1. CH3CH2CH2N(CH3)CH3 adsorbed on Al-terminated Ni2Al3(10-11): rev-vdW-DF2 (remark: this method missed its lab check) adsorption energy (negative if bound) -1.14 eV, formation energy (against CH4(g), NH3(g) and H2(g)) 2.70 eV
2. SiH₃CH₃ on Si-terminated CoSi₂(111) with a preadsorbed PF₃ density of 1.8 × 10¹⁴ cm⁻², cell cross-section 1.12 nm^2: optB88-vdW//rev-vdW-DF2 (remark: the same calculation in rev-vdW-DF2 missed its lab check on clean surfaces) adsorption energy (negative if bound) -0.42 eV, change in adsorption energy from the clean surface (positive if weaker) -0.08 eV
3. H2 adsorbed on Al/Co-terminated CoAl(110) precovered with 3.3 N(CH3)2 per nm², 0.91 nm² cell: rev-vdW-DF2 (remark: this method missed its lab check on clean surfaces) adsorption energy (negative if bound) -0.09 eV
4. CH3 adsorbed on Al/Sc-terminated Al3Sc(111) precovered with 2.5 (MeCp) per nm², cell cross-section 2.03 nm^2: RPBE//rev-vdW-DF2 (remark: the same calculation in rev-vdW-DF2 missed its lab check on clean surfaces; the surface itself rearranges; may include a further rebuilding of the surface) adsorption energy (negative if bound) -1.20 eV
5. RhCl(PF₃)₂ on the (211) surface of rhodium precovered with 7.9 oxygen atoms per nm², cell cross-section 1.78 nm^2: rev-vdW-DF2 (remark: this method missed its lab check on clean surfaces; the surface itself rearranges; the layer rearranges into a higher form than its reference, and a lower one may exist; it may split as it lands) adsorption energy (negative if bound) -2.67 eV
6. I adatom on Ru(0001) precovered with 9.8 CO per nm², cell cross-section 1.02 nm^2: optB88-vdW//rev-vdW-DF2 (remark: the same calculation in rev-vdW-DF2 missed its lab check on clean surfaces) adsorption energy (negative if bound) -2.86 eV, change in adsorption energy from the clean surface (positive if weaker) 0.75 eV
7. Al(C₂H₅)₃ on Al-terminated θ-CuAl₂(001) at an hfac precoverage of 1.1 per nm², 1.83 nm² cell, hfac: hexafluoroacetylacetonate: optB88-vdW//rev-vdW-DF2 (remark: the same calculation in rev-vdW-DF2 missed its lab check on clean surfaces; the surface itself rearranges) adsorption energy (negative if bound) -1.64 eV
8. MoCp2Cl2 adsorbed on Mo(110) precovered with 3.4 C2H5 per nm², cell cross-section 1.75 nm^2: optB88-vdW//rev-vdW-DF2 (remark: the same calculation in rev-vdW-DF2 missed its lab check on clean surfaces; an adsorbed state may be short-lived; it may split as it lands) adsorption energy (negative if bound) -2.38 eV, change in adsorption energy from the clean surface (positive if weaker) 0.71 eV
9. Zr(NEtMe)4 adsorbed on Si(100)-(2×1), with one NH2 and one H on each dimer, and every NH2 on the same side of the row, adsorbed without dissociation, 0.42/nm²: r2SCAN+rVV10 (remark: not checked against measurements) adsorption energy (negative if bound) -0.95 eV
10. SiI₄ adsorbed on the clean m-HfO₂(-111) surface, adsorbed without dissociation, 0.76/nm²: ωB97M-V//r2SCAN+rVV10 (remark: not checked against measurements; at best metastable, as a reacted form is lower in r2SCAN+rVV10) adsorption energy (negative if bound) -1.19 eV
11. CH₃CCH on the Si/Ti-terminated (0001) surface of Ti₅Si₃: r2SCAN+rVV10//rev-vdW-DF2 (remark: the same calculation in rev-vdW-DF2 missed its lab check; run without spin, with rev-vdW-DF2's change with spin added; the program warned about an electronic state) adsorption energy (negative if bound) -4.57 eV, formation energy (against CH4(g) and H2(g)) 0.74 eV
12. Ti(OiPr)4 adsorbed on fluorinated bixbyite Y2O3(111), with 3.1 bridging F per nm², coverage 0.52 per nm², intact: RPBE-D3//r2SCAN+rVV10 (remark: not checked against measurements) adsorption energy (negative if bound) -2.50 eV